DFT results

InGa5Al2N8 (space group P3m1) by hybrid DFT (HSE06) => calculated largest eigenvalue gap in the neighborhood of the Fermi level 2.396 eV, calculated electronic gap between occupied and empty levels 2.396 eV
Cd4ZnSe4Te (space group Cm, #8), neutral Se monovacancy (VSe) (site 2 of 4), 30-atom cell by DFT (LDA) => calculated largest eigenvalue gap in the neighborhood of the Fermi level 0.894 eV, calculated electronic gap between occupied and empty levels 0.894 eV